Calculated properties

Task: estimate the hybrid DFT (HSE06) result for the (100) surface of Tl2MnSiSe4 (I-42m) (11.9 Å film) (remark: not the ground state).
Answer: mean nearest-neighbour distance 2.566 Å, film thickness measured between the outermost atomic centers 10.58 Å and shortest nearest-neighbor distance 2.270 Å

Q: What does DFT (r2SCAN) give for the (110) surface of cubic Mg-Y-Cu compound MgYCu₂ (Fm3̄m, #225) (9.3 Å thick)?
A: The mean nearest-neighbour distance is 2.697 Å, the film thickness measured between the outermost atomic centers is 7.556 Å and the shortest nearest-neighbor distance is 2.661 Å.

Q: What does hybrid DFT (HSE06) give for the (101̄0) surface of trigonal potassium chromium disulfide (KCrS₂) (P3̄m1, #164) (6.2 Å thick)?
A: The mean nearest-neighbour distance is 2.521 Å, the film thickness measured between the outermost atomic centers is 5.003 Å and the shortest nearest-neighbor distance is 2.338 Å.

Q: What does DFT (r2SCAN) give for the (100) surface of tetragonal yttrium scandium nitride YSc₂N₃ (P4/nmm, #129) (6.5 Å thick)?
A: The mean nearest-neighbour distance is 2.136 Å, the film thickness measured between the outermost atomic centers is 5.019 Å and the shortest nearest-neighbor distance is 2.097 Å.

Q: What does DFT (r2SCAN) give for the (100) surface of tetragonal calcium zinc silicide CaZn₂Si₂ (I4/mmm, #139) (6.3 Å thick)?
A: The mean nearest-neighbour distance is 2.550 Å, the film thickness measured between the outermost atomic centers is 4.408 Å and the shortest nearest-neighbor distance is 2.348 Å.

Q: What does DFT-PBEsol give for the (0001) surface of rhombohedral ferric oxide (Fe₂O₃) (R3̄c, #167) (6.6 Å thick)?
A: The mean nearest-neighbour distance is 1.847 Å, the film thickness measured between the outermost atomic centers is 5.153 Å and the shortest nearest-neighbor distance is 1.813 Å.

Task: estimate the hybrid DFT (HSE06) result for the (112̄0) surface of rhombohedral BiKSeTe (R3m, #160) (6.6 Å thick).
Answer: mean nearest-neighbour distance 2.892 Å, film thickness measured between the outermost atomic centers 4.937 Å and shortest nearest-neighbor distance 2.562 Å

Q: What does DFT (r2SCAN) give for the (101) surface of tetragonal Sc-Hf-Cu compound Sc₄HfCu₅ (P4/mmm, #123) (9.4 Å thick)?
A: The mean nearest-neighbour distance is 2.688 Å, the film thickness measured between the outermost atomic centers is 8.498 Å and the shortest nearest-neighbor distance is 2.623 Å.

Q: What does DFT-PBEsol give for a (001) film of magnesium arsenide MgAs₂ (approximately 8 Å thick, with Bi on the outermost As sites)?
A: The mean nearest-neighbour distance is 2.511 Å, the height difference Δz between the highest and lowest atoms is 7.285 Å and the shortest interatomic distance between a substituted site and the remainder of the film is 2.687 Å.

Task: estimate the DFT-PBEsol result for the (11-20) surface of Gd2CCl (R-3m) (3.6 Å film).
Answer: mean nearest-neighbour distance 2.384 Å, film thickness measured between the outermost atomic centers 1.966 Å and shortest nearest-neighbor distance 2.251 Å

Task: estimate the DFT (r2SCAN) result for the (101̄0) surface of hexagonal La-Cu-In compound LaCuIn (P6̄2m, #189) (12.9 Å thick).
Answer: mean nearest-neighbour distance 2.895 Å, film thickness measured between the outermost atomic centers 11.68 Å and shortest nearest-neighbor distance 2.781 Å

Task: estimate the DFT (r2SCAN) result for the (110) surface of tetragonal ordered Ta₀.₂Nb₀.₈Mo (P4/mmm, #123) (6.8 Å thick).
Answer: mean nearest-neighbour distance 2.744 Å, film thickness measured between the outermost atomic centers 4.486 Å and shortest nearest-neighbor distance 2.733 Å

Task: estimate the DFT (r2SCAN) result for the (110) surface of orthorhombic francium nickel telluride Fr₂Ni₃Te₄ (Fmmm, #69) (8.6 Å thick).
Answer: mean nearest-neighbour distance 2.752 Å, film thickness measured between the outermost atomic centers 7.898 Å and shortest nearest-neighbor distance 2.311 Å

Task: estimate the DFT (r2SCAN) result for the (112̄0) surface of rhombohedral Pt-Pd-Ni compound Pt₂PdNi₄ (R3m, #160) (6.6 Å thick).
Answer: mean nearest-neighbour distance 2.464 Å, film thickness measured between the outermost atomic centers 5.396 Å and shortest nearest-neighbor distance 2.296 Å

Q: What does DFT (r2SCAN) give for the (001) surface of Sr2Sn (Pnma) (20.0 Å film)?
A: The mean nearest-neighbour distance is 3.352 Å, the film thickness measured between the outermost atomic centers is 18.34 Å and the shortest nearest-neighbor distance is 3.298 Å.

Task: estimate the HSE06+D3 result for a sheet of ZrS2I2 (C2/m) (4 layers).
Answer: mean nearest-neighbour distance 2.508 Å, height difference Δz between the highest and lowest atoms 25.57 Å and average spacing between adjacent layers 7.206 Å

Task: estimate the DFT (r2SCAN) result for the (100) surface of LaCu2InGe (P4/nmm) (8.5 Å film).
Answer: mean nearest-neighbour distance 2.605 Å, film thickness measured between the outermost atomic centers 6.773 Å and shortest nearest-neighbor distance 2.372 Å

Q: What does DFT-PBEsol give for a (11-20) film of Ti-Co-Al compound TiCoAl₂ (thickness: approx. 8 Å, indexing: ordered cell, substitution: Cu for outermost Al)?
A: The mean nearest-neighbour distance is 2.455 Å, the height difference Δz between the highest and lowest atoms is 7.073 Å and the shortest interatomic distance between a substituted site and the remainder of the film is 2.497 Å.

Q: What does DFT-PBEsol give for the (101̄1) surface of trigonal samarium oxysulfide (Sm₂O₂S) (P3̄m1, #164) (8.9 Å thick)?
A: The mean nearest-neighbour distance is 2.313 Å, the film thickness measured between the outermost atomic centers is 7.739 Å and the shortest nearest-neighbor distance is 2.115 Å.

Q: What does DFT (r2SCAN) give for the (001) surface of orthorhombic lead dioxide (PbO₂) (Pnma, #62) (14.1 Å thick)?
A: The mean nearest-neighbour distance is 2.136 Å, the film thickness measured between the outermost atomic centers is 14.88 Å and the shortest nearest-neighbor distance is 2.004 Å.

Q: What does hybrid DFT (HSE06) give for the (110) surface of tetragonal zirconium molybdenum oxide ZrMoO₄ (I4₁/amd, #141) (5.3 Å thick)?
A: The mean nearest-neighbour distance is 2.070 Å, the film thickness measured between the outermost atomic centers is 3.512 Å and the shortest nearest-neighbor distance is 2.016 Å.

Q: What does hybrid DFT (HSE06) give for the (001) surface of CsTiTe2 (C2/c) (11.8 Å film)?
A: The mean nearest-neighbour distance is 2.959 Å, the film thickness measured between the outermost atomic centers is 10.60 Å and the shortest nearest-neighbor distance is 2.525 Å.

Task: estimate the DFT (r2SCAN) result for the (101̄0) surface of trigonal yttrium scandium sulfide YSc₂S₃ (P3̄m1, #164) (6.4 Å thick).
Answer: mean nearest-neighbour distance 2.533 Å, film thickness measured between the outermost atomic centers 5.514 Å and shortest nearest-neighbor distance 2.486 Å

Q: What does DFT (r2SCAN) give for the (100) surface of tetragonal Mo-Ru-Ni compound Mo₂RuNi (I4/mmm, #139) (5.7 Å thick)?
A: The mean nearest-neighbour distance is 2.606 Å, the film thickness measured between the outermost atomic centers is 3.688 Å and the shortest nearest-neighbor distance is 2.576 Å.